Calculated properties

With HISS, we obtain for the H-Zr pair (H$_{\mathrm{i}}$–Zr$_{\mathrm{Hf}}$) in baddeleyite-type hafnia (spin magnetic moments of 0 and 1 μB in charge states +1 and 0, respectively) (remark: one charge is never the lowest (negative U)) a generalized coordinate change ΔQ, charge states +1/0 of 1.80 amu^½ Å and a ΔR$_{max}$ between charge states +1 and 0 of 0.17 Å.
With HSE06 hybrid DFT, we obtain for substitutional P on the O site in α-quartz silicon dioxide (spin magnetic moments of 0 and 1 μB in charge states +5 and +4, respectively) (remark: it has rearranged away from the named sites; an unsure charge correction) a generalized coordinate change ΔQ, charge states +5/+4 of 5.71 amu^½ Å and a ΔR$_{max}$ between charge states +5 and +4 of 0.63 Å.
With DD-r2SCAN, we obtain for Ge on Si's site next to a vacancy of Si in diamond cubic Si (space group Fd-3m) (net spin 0 μB at charge 0 and 1 μB at charge -1, in a metastable form at charge -1) (remark: the spin is unsure) a generalized coordinate change ΔQ, charge states 0/-1 of 3.05 amu^½ Å and a ΔR$_{max}$ between charge states 0 and -1 of 0.24 Å.
With HISS, we obtain for a lattice vacancy in carbon (space group Fd$\bar{3}$m) (spin state with total moment 0 μB for defect charge 0 and 1 μB for defect charge -1, metastable form of the defect at charge -1) (remark: the spin is unsure; may be a broken-symmetry spin state) a generalized coordinate change ΔQ, charge states 0/-1 of 0.40 amu^½ Å and a ΔR$_{max}$ between charge states 0 and -1 of 0.05 Å.
With HSE06 hybrid DFT, we obtain for substitutional As on the N site in beta-silicon nitride (N site in a shell of 3 Si, mean radius 1.74 Å, charge states -2 and -3 with net moments of 0 μB and 1 μB respectively) (remark: it has rearranged away from the named sites; one charge is never the lowest (negative U)) a generalized coordinate change ΔQ, charge states -2/-3 of 5.20 amu^½ Å and a ΔR$_{max}$ between charge states -2 and -3 of 0.44 Å.
Calculations on the vacancy-Sc pair (V$_{\mathrm{N}}$–Sc$_{\mathrm{Ga}}$) in wurtzite gallium(III) nitride (space group P6$_{3}$mc) (spin magnetic moments of 0 and 1 μB in charge states +1 and 0, respectively) with HSE06 hybrid DFT yield a generalized coordinate change ΔQ, charge states +1/0 of 2.32 amu^½ Å and a ΔR$_{max}$ between charge states +1 and 0 of 0.13 Å.
Calculations on a Ru interstitial defect in α-aluminum oxide (spin magnetic moments of 2 and 1 μB in charge states +4 and +3, respectively) with HSE06 hybrid DFT (remark: the same atoms are lower as another defect; it has rearranged away from the named sites; an unsure charge correction) yield a generalized coordinate change ΔQ, charge states +4/+3 of 1.14 amu^½ Å and a ΔR$_{max}$ between charge states +4 and +3 of 0.10 Å.
With HSE06 hybrid DFT, we obtain for a Mn interstitial defect in germanium-I (spin magnetic moments of 5 and 4 μB in charge states +2 and +1, respectively) a generalized coordinate change ΔQ, charge states +2/+1 of 1.71 amu^½ Å and a ΔR$_{max}$ between charge states +2 and +1 of 0.08 Å.
Calculations on a Si vacancy in 4H-silicon carbide (space group P6$_{3}$mc) (at a cubic (k) Si lattice site, total spin moment 2 μB in the -2 charge state and 1 μB in the -3 charge state) with HISS yield a generalized coordinate change ΔQ, charge states -2/-3 of 0.77 amu^½ Å and a ΔR$_{max}$ between charge states -2 and -3 of 0.08 Å.
Calculations on an O vacancy near the interface of amorphous HfO2 on amorphous In2O3 (6.5 Å into the amorphous In2O3 from interface 2, at a site bonded to 4 In) with HSE06 hybrid DFT (remark: one site in one model; one charge is only metastable; the glass itself may hold the carrier; not converged with the cell's size; a lower structure may be missing; this method missed its lab check; includes rebonding) yield an offset ΔQ of the potential energy minima in the configuration coordinate diagram, +2/0 of 28.8 amu^½ Å.
Calculations on a Si vacancy in hafnium orthosilicate (space group I4$_{1}$/amd) (spin state with total moment 1 μB for defect charge -1 and 2 μB for defect charge -2, metastable form of the defect at charge -1) with HSE06 hybrid DFT (remark: may be a broken-symmetry spin state; one charge is never the lowest (negative U); the spin is unsure) yield a generalized coordinate change ΔQ, charge states -1/-2 of 3.98 amu^½ Å and a ΔR$_{max}$ between charge states -1 and -2 of 0.20 Å.
Calculations on Hg on Ga's site in InGaZnO4 (space group P2/m) (with its cations ordered, net spin 0 μB at charge +1 and 1 μB at charge 0) with DD-r2SCAN yield a generalized coordinate change ΔQ, charge states +1/0 of 1.72 amu^½ Å and a ΔR$_{max}$ between charge states +1 and 0 of 0.14 Å.